DFT results

RPBE//rev-vdW-DF2 predicts that SiClF3* → SiF3* + Cl* on the Si-terminated C54-TiSi2(111) surface (remark: not checked against measurements) has a reaction energy (each species adsorbed separately) of -0.12 eV.